First-principles data

revPBE run on La3YO6 in P3m1 (remark: doubtful) finished: directional harmonic mean hole mass ⟨1/mh*⟩⁻¹ = 2.485 m₀
LDA run on BaGeF4 in P4/nmm finished: directional harmonic mean hole mass ⟨1/mh*⟩⁻¹ = 2.058 m₀
GFN1-xTB (tight binding) run on ordered Sn0.125Si0.875C in Pm, +0.75% equibiaxial strain in (001) finished: directional harmonic mean hole mass ⟨1/mh*⟩⁻¹ = 1.166 m₀, elastic strain energy = 1.898 meV/atom, average of the two in-plane principal stresses (tension taken as positive) = 3.473 GPa
PBE run on Sc5InN6 in Cmmm, +1% equibiaxial strain in (100) finished: directional harmonic mean hole mass ⟨1/mh*⟩⁻¹ = 0.345 m₀, elastic strain energy = 2.587 meV/atom, average of the two in-plane principal stresses (tension taken as positive) = 3.617 GPa
rev-vdW-DF2 run on ordered W0.5Mo0.5Te2 in P-3m1, -1.5% equibiaxial strain in (0001) finished: directional harmonic mean hole mass ⟨1/mh*⟩⁻¹ = 0.591 m₀, elastic strain energy = 5.767 meV/atom, average of the two in-plane principal stresses (tension taken as positive) = -2.420 GPa
PBEsol run on Al4PAs2Sb in Pmm2, +3% equibiaxial strain in (001) (remark: doubtful) finished: directional harmonic mean hole mass ⟨1/mh*⟩⁻¹ = 0.407 m₀
PBE run on RbNiCl3 in P6_3/mmc, -0.75% equibiaxial strain in (0001) (remark: doubtful) finished: directional harmonic mean hole mass ⟨1/mh*⟩⁻¹ = 1.671 m₀
PBE run on YInGa2O6 in R3 (remark: doubtful) finished: directional harmonic mean hole mass ⟨1/mh*⟩⁻¹ = 2.761 m₀
PBEsol run on Mg6ZnO7 in R-3m, under uniaxial strain of +2% in the [11-20] direction finished: directional harmonic mean hole mass ⟨1/mh*⟩⁻¹ = 1.636 m₀, elastic strain energy = 3.217 meV/atom, longitudinal stress in uniaxial tension (+) or compression (−) = 5.380 GPa
RPBE run on BaMgF2Cl2 in Cm (remark: doubtful) finished: directional harmonic mean hole mass ⟨1/mh*⟩⁻¹ = 1.764 m₀
PBEsol run on Cs4ZnCl6 in Im-3m finished: directional harmonic mean hole mass ⟨1/mh*⟩⁻¹ = 2.646 m₀, shear modulus (VRH average) = 7.82 GPa, VRH Young's modulus = 19.37 GPa, C11 = 20.27 GPa, C12 = 8.39 GPa
PBEsol run on CsGaTe2 in C2/c, -3% equibiaxial strain in (010) (remark: doubtful) finished: directional harmonic mean hole mass ⟨1/mh*⟩⁻¹ = 0.842 m₀
LDA run on SrGe2O5 in P-1 (remark: doubtful) finished: directional harmonic mean hole mass ⟨1/mh*⟩⁻¹ = 2.653 m₀
PBE run on ordered AlP0.8As0.2 in Imm2 finished: directional harmonic mean hole mass ⟨1/mh*⟩⁻¹ = 0.450 m₀, shear modulus (VRH average) = 45.49 GPa, VRH Young's modulus = 114.6 GPa
PBEsol run on GaB2N2P in P3m1, at 12 GPa finished: directional harmonic mean hole mass ⟨1/mh*⟩⁻¹ = 0.369 m₀
PBE run on ordered Ga0.75Al0.25P in Cm finished: directional harmonic mean hole mass ⟨1/mh*⟩⁻¹ = 0.284 m₀
PBE+D3 run on Sb3AsSe3 in R3m, under uniaxial strain of -2.4% in the [1-100] direction (remark: doubtful) finished: directional harmonic mean hole mass ⟨1/mh*⟩⁻¹ = 0.669 m₀
r2SCAN run on LaLuSi2O7 in C2 (remark: doubtful) finished: directional harmonic mean hole mass ⟨1/mh*⟩⁻¹ = 2.556 m₀
GFN1-xTB (tight binding) run on ordered Ge0.5Si2.5N4 in I-4 (remark: doubtful) finished: directional harmonic mean hole mass ⟨1/mh*⟩⁻¹ = 2.461 m₀
PBEsol run on Sc3InGaN5 in R3m finished: directional harmonic mean hole mass ⟨1/mh*⟩⁻¹ = 0.608 m₀
PBEsol run on Pb3ZrTi2O9 in Pm, +1.5% equibiaxial strain in (001) (remark: doubtful) finished: directional harmonic mean hole mass ⟨1/mh*⟩⁻¹ = 0.542 m₀
PBEsol run on TiSiO4 in P2/c, external pressure of 4 GPa (remark: doubtful) finished: directional harmonic mean hole mass ⟨1/mh*⟩⁻¹ = 1.628 m₀
PBE+D3(BJ) run on Si2CN4 in Aea2 (remark: doubtful) finished: directional harmonic mean hole mass ⟨1/mh*⟩⁻¹ = 2.453 m₀
PBE run on Sn2ZrTiO6 in R3m finished: directional harmonic mean hole mass ⟨1/mh*⟩⁻¹ = 0.778 m₀, ΔE (vs. Amm2 phase) = -6.28 meV/atom
r2SCAN run on ordered AlP0.25As0.75 in Pmm2, +1.5% equibiaxial strain in (001) finished: directional harmonic mean hole mass ⟨1/mh*⟩⁻¹ = 0.282 m₀, elastic strain energy = 3.778 meV/atom, average of the two in-plane principal stresses (tension taken as positive) = 1.791 GPa
PBE run on LuZrNO2 in Pmma finished: directional harmonic mean hole mass ⟨1/mh*⟩⁻¹ = 0.517 m₀
PW91 run on In2Sc5AlN8 in P3m1 finished: directional harmonic mean hole mass ⟨1/mh*⟩⁻¹ = 0.970 m₀
PBEsol run on SnSiO4 in C2 (remark: doubtful) finished: directional harmonic mean hole mass ⟨1/mh*⟩⁻¹ = 6.604 m₀
PBE run on Lu2Si2O7 in C2/m finished: directional harmonic mean hole mass ⟨1/mh*⟩⁻¹ = 2.801 m₀
r2SCAN+rVV10 run on HfSiC2 in P6_3mc finished: directional harmonic mean hole mass ⟨1/mh*⟩⁻¹ = 1.304 m₀
PBE run on ScIn2GaO6 in R3, under uniaxial strain of +2% in the [1-100] direction (remark: doubtful) finished: directional harmonic mean hole mass ⟨1/mh*⟩⁻¹ = 1.978 m₀
AM05 run on barium monoferrite (BaFe2S4) in I4/m, +2.4% equibiaxial strain in (001), other strain components zero finished: directional harmonic mean hole mass ⟨1/mh*⟩⁻¹ = 2.126 m₀, largest atomic spin magnetic moment = 2.726 μB